Formula	Space group	System	Functional	Remark	Result	experiment
ordered Hg0.25Zn0.75Se	P3m1	-	Stillinger-Weber (force field)	-	incompressibility 62 GPa	-
beryllium mercury telluride BeHg5Te6	Cm	(010) surface, film 20.2 angstroms in thickness	HSEsol	-	calculated band gap 0.92 eV	-
sodium hexafluorostannate(IV)	P-31m	Mg at the Na position (Mg_Na), site fraction 1/6	r²SCAN+rVV10	-	energy of substitution 0.43 eV	-
Ca2Sc2Sb2P	I4/mmm	neutral missing Sc atom (v_Sc), supercell of 35 atoms	hybrid DFT (HSE06)	-	N(E) within ~0.4 eV of EF 0.312 states/eV per atom	-
ordered Cd0.75Zn0.25Se	P-43m	neutral antisite Zn on the Cd sublattice (Zn_Cd), 32-site supercell, all Δμ = 0 relative to the elemental phases	hybrid DFT (HSE06)	doubtful: it includes the strain energy of another functional's geometry	defect formation enthalpy ΔHf -0.19 eV	-
Lu4Sc2IrO12	P1	-	hybrid DFT (HSE06)	-	calculated band gap 2.03 eV	-
Zr3CoNi2Al3 intermetallic	P-62m	(10-10) surface, film 11.7 angstroms in thickness	DFT-LDA	-	work function φ 3.95 eV	-
rubidium silver bromide Rb2AgBr3	Pnma	Pt at the Ag position (Pt_Ag), site fraction 1/8	DFT (PBEsol)	-	energy of substitution 2.55 eV	-
Fe2Co5Ni5 intermetallic	C2/m	neutral antisite Ni on the Co sublattice (Ni_Co) (next to 5 Co, 2 Fe and 5 Ni), supercell of 36 atoms	DFT (PBEsol)	-	N(E) within ~0.4 eV of EF 1.049 states/eV per atom; spin polarization P close to the Fermi level -56.31 %; net spin magnetization integrated over the cell 48.77 μ_B; largest on-site spin moment 2.691 μ_B	-
carborundum	P3m1	-	DFT (PBEsol)	-	calculated widest band gap in the vicinity of the Fermi level 1.625 eV; calculated ε(lowest unoccupied) − ε(highest occupied) 1.625 eV	SiC (phase not stated): band gap = 3.23 eV (one of several polytypes)
In2AlN2P	Imm2	(010) surface, 10.0 Å film	PET-OMAD-S (machine-learned potential)	-	surface energy σ 0.08 J/m²	-
potassium telluride K2Te5	C2/m	As at the Te position (As_Te) (4-fold site), site fraction 1/20	SevenNet-0+D3(BJ) (machine-learned potential)	-	energy of substitution 0.38 eV	-